Simulation summary

Formula & Space group & System & Theory & Valence band maximum below the vacuum level [eV] \\
\hline
monoclinic SnGeSb$_{4}$Te$_{8}$ & C2/m & free-standing 2D crystal, layer count 1 & LDA & 5.0 \\
cubic Na$_{2}$PtH$_{6}$ (sodium platinum hydride) & Fm-3m & (1 1 0) surface, 10.2 Å thick film & LDA & 6.2 \\